Calculated properties

Crystal; Symmetry; System; Functional; Remark; Surface energy [J m⁻²]
Zr₂Ni₂GaSb; I-42d, no. 122; (110) face, 8.4 Å thick layer; MACE-MPA-0 (machine-learned potential); -; 1.5
Hf₂Ir; I4/mmm, no. 139; (001) face, 15.6 Å thick layer; DFT (LDA); doubtful: it includes the strain energy of another functional's geometry; 2.3
Mg₂ScZn; P4mm, no. 99; (110) face, 13.3 Å thick layer; hybrid DFT (HSE06); doubtful: it includes the strain energy of another functional's geometry; 0.9
NaLuSe₂; R-3m, no. 166; (11-20) face, 8.0 Å thick layer; DFT (r2SCAN); -; 0.8
ZrAu2Al; Fm-3m; (110) surface, 7.0 Å film; optPBE-vdW; doubtful: it includes the strain energy of another functional's geometry; 1.3
Ba₂Sr₃Ca₄; C2/m, no. 12; (001) face, 8.6 Å thick layer; DFT-PBEsol; -; 0.4
TiSe; P-6m2; (11-20) surface, 8.4 Å film; r2SCAN+SOC; doubtful: it includes the strain energy of another functional's geometry; 1.3
ScTiNi; Pnma, no. 62; (001) face, 3.7 Å thick layer; DFT (r2SCAN); -; 1.7
Pd₂In; Pnma, no. 62; (001) face, 12.4 Å thick layer; HSE12s; doubtful: it includes the strain energy of another functional's geometry; 1.2
EuCrO₃; Pnma, no. 62; (001) face, 8.0 Å thick layer; CHGNet 0.3.0 (machine-learned potential); not the ground state; 0.8
Fe₅Si; P-3m1, no. 164; (11-20) face, 7.9 Å thick layer; hybrid DFT (HSE06); doubtful: it includes the strain energy of another functional's geometry; 1.9
Mg2TaN3; C2/c; (110) surface, 14.9 Å film; DFT-PBEsol; -; 1.6
ScGeTe; P4/nmm, no. 129; (100) face, 9.6 Å thick layer; DFT (r2SCAN); -; 1.0
Nb₂Fe; I4/mmm, no. 139; (100) face, 4.7 Å thick layer; N12; doubtful: it includes the strain energy of another functional's geometry; 2.7
IrCuZnGa; I-4m2, no. 119; (100) face, 7.6 Å thick layer; vdW-DF-C09; doubtful: it includes the strain energy of another functional's geometry; 2.1
Y₂ZrP₃; I4/mmm, no. 139; (100) face, 7.7 Å thick layer; vdW-DF3-opt1; doubtful: it includes the strain energy of another functional's geometry; 1.7
Ti₆In₂N; Fm-3m, no. 225; (111) face, 19.1 Å thick layer; vdW-DF-cx; doubtful: it includes the strain energy of another functional's geometry; 2.1
Cu₂ZnGeS₂Se₂; Pmn2₁, no. 31; (010) face, 13.2 Å thick layer; DFT (r2SCAN); -; 0.2
SrAg₂S₂; P-3m1, no. 164; (0001) face, 20.7 Å thick layer; LAK; doubtful: it includes the strain energy of another functional's geometry; 0.4
Zr8N3O2; C2/m; (100) surface, 15.6 Å film; DFT-PBEsol; -; 1.9
Ru₂CoCuAl₂; P4/mmm, no. 123; (101) face, 8.3 Å thick layer; DFT-PBEsol; -; 2.6
Zr₃TiVN₅; Imm2, no. 44; (010) face, 6.7 Å thick layer; hybrid DFT (HSE06); "not the ground state; doubtful: it includes the strain energy of another functional's geometry"; 1.5
CoPt3Ni3; R3m; (11-20) surface, 6.6 Å film; GAM; doubtful: it includes the strain energy of another functional's geometry; 1.9
Ta₅W₃; P4/mmm, no. 123; (110) face, 4.6 Å thick layer; optB88-vdW; doubtful: it includes the strain energy of another functional's geometry; 3.0
MgPbSnSe3; P3m1; (11-20) surface, 8.3 Å film; DFT-PBEsol; -; 0.4
Ti3SnC; P4/mbm; (100) surface, 8.9 Å film; DFT (r2SCAN); -; 2.1
Co₇Ni₂; P-31m, no. 162; (10-10) face, 11.0 Å thick layer; DFT-PBEsol; -; 2.9
TiSi (titanium monosilicide); Cmcm, no. 63; (010) face, 14.0 Å thick layer; DFT (LDA); doubtful: it includes the strain energy of another functional's geometry; 2.2
ordered Mg₀.₂₅Cd₀.₂₅Zn₀.₅Te; P3m1, no. 156; (11-20) face, 8.8 Å thick layer; r2SCAN+rVV10; -; 0.4
VPd₂NiGe₂; P2₁/m, no. 11; (001) face, 7.2 Å thick layer; DFT (r2SCAN); doubtful; 1.5
La6Co2Pd; P-31m; (11-20) surface, 7.0 Å film; PET-OMat-S (machine-learned potential); -; 0.6
Zr₄NiCu; I422, no. 97; (100) face, 9.8 Å thick layer; HISS; doubtful: it includes the strain energy of another functional's geometry; 1.9